Simulation summary

At the LDA level, AuSn<sub>2</sub> (R-3m, no. 166) shows a lowest optical phonon at the zone centre (negative if imaginary) of 105.4 cm⁻¹.